Computed values

PBEsol run on Sn3Rh4Y2Mg2Si [Cm] finished: calculated band gap = 0.00 eV
SevenNet-l3i5 (machine-learned potential) run on CeGaO3 [Pnma] finished: volume = 12.1 Å³ per atom
r2SCAN run on Au2Zr(100) [I4/mmm], 7.1 Å thick layer finished: surface energy = 1.88 J/m²
MACE-MPA-0 (machine-learned potential) run on HgTl2SiTe4 [I-42m], neutral Si vacancy, 32-atom cell, chemical potentials of the pure elements finished: defect formation energy = 1.78 eV
r2SCAN+rVV10 run on Rh2MnTi3 [P4/mmm], neutral Ti vacancy (8-fold site), 24-atom cell, chemical potentials of the pure elements finished: defect formation energy = 1.92 eV
rVV10 run on InTe [R-3m], 2D sheet, N = 3 layers finished: cleavage energy = 0.33 J/m²
MACE-MPA-0 (machine-learned potential) run on CuPt6Hf [P4/mmm], Mn-on-Cu substitution, site fraction 1/4 finished: substitution energy = -1.08 eV
r2SCAN+D3(BJ)-ATM run on AlGa2ScN4 [Amm2], neutral antisite Ga on the Al sublattice, 32-atom cell, chemical potentials of the pure elements finished: defect formation energy = 1.80 eV
r2SCAN+rVV10 run on Rh5GaS8 [F222], N substituting for S (next to 1 Ga and 3 Rh), 1 in 16 finished: substitution energy = 2.53 eV
r2SCAN run on BaCoSi [P4/nmm], (100) surface, 3.9 Å film finished: density of states within about 0.2 eV of the Fermi level = 0.476 states/eV per atom, spin polarisation near the Fermi level = 25.04 %, largest spin moment on one atom = 0.040 μB
r2SCAN run on Mo5V3 [P4/mmm], Ti-on-vanadium substitution (site 1 of 2), site fraction 1/12 finished: lattice constant a = 3.090 Å, lattice constant c = 12.33 Å, mean distance from the doped site to its 8 nearest neighbours = 2.697 Å, change in volume per atom = 0.548 %
WC run on La4CaN4 [I4/m] finished: energy of formation = -1.43 eV per atom
r2SCAN run on MgCaGe [P4/nmm], P-on-Ge substitution, site fraction 1/8 finished: largest spin moment on one atom = 0.057 μB
HSE06 run on La2FeAlO6 [I4/m] (remark: not the ground state) finished: lattice constant a = 5.430 Å, lattice constant c = 7.759 Å, density = 6.629 g/cm³, mean distance to the nearest neighbour = 2.026 Å, shortest distance between two atoms = 1.892 Å
r2SCAN run on C15 Rh2Pu, Ni-on-Rh substitution, site fraction 1/16 (remark: doubtful: the cells may be in different spin or electronic states, so their differences needn't come from the stated change) finished: density of states within about 0.4 eV of the Fermi level = 1.387 states/eV per atom, spin polarisation near the Fermi level = 67.08 %, net spin moment of the cell = 38.61 μB, largest spin moment on one atom = 5.161 μB
LDA run on Pd3Se [I-4], (110) surface, 14.3 Å film (remark: doubtful: it includes the strain energy of another functional's geometry) finished: surface energy = 1.59 J/m²
HSEsol run on CaLaCo4P4 [P4/mmm] finished: density of states within about 0.2 eV of the Fermi level = 0.366 states/eV per atom, spin polarisation near the Fermi level = 4.36 %, largest spin moment on one atom = 0.949 μB
SOGGA run on AlB2-type TaB2 [P6/mmm], Au-on-Ta substitution, site fraction 1/24 (remark: doubtful: it includes the strain energy of another functional's geometry) finished: substitution energy = 5.35 eV
HSE06 run on ZnHf2Si [P-1], Pb-on-Si substitution, site fraction 1/8 (remark: doubtful: it includes the strain energy of another functional's geometry) finished: substitution energy = 2.19 eV
HSE06 run on Ga5RuHf [P4/mmm], Sc-on-Hf substitution, site fraction 1/4 finished: substitution energy = -0.69 eV
PBEsol run on Sn5Ga3Ba2 [C222], Pb-on-Sn substitution (site 1 of 4), site fraction 1/15 finished: lattice constant a = 7.317 Å, lattice constant b = 7.379 Å, lattice constant c = 10.41 Å, mean distance from the doped site to its 4 nearest neighbours = 2.867 Å, change in volume per atom = 0.595 %
r2SCAN+SOC run on Ni3Si [Pm-3m], Cd-on-Si substitution, site fraction 1/8 finished: substitution energy = 2.75 eV
r2SCAN run on PtScMg(10-10) [P-62m], 12.3 Å thick layer finished: mean distance to the nearest neighbour = 2.682 Å, distance between the film's outermost nuclei = 10.61 Å, shortest distance between two atoms = 2.590 Å
PBEsol run on CuHf2Ge(010) [P21/m], 7.5 Å thick layer finished: work function = 3.80 eV